Calculated properties

## Ba2CaTi3O9 in P4/mmm, #123
rigid-ion Morse (force field) results
Hill shear modulus: 89.45 GPa
Hill Young's modulus EH: 227.5 GPa
c11: 240.1 GPa
c12: 135.5 GPa
c13: 127.0 GPa
c33: 237.2 GPa

## CoPd in R-3m, #166
MACE-MPA-0 (machine-learned potential) results
ΔHf: 0.1 eV per atom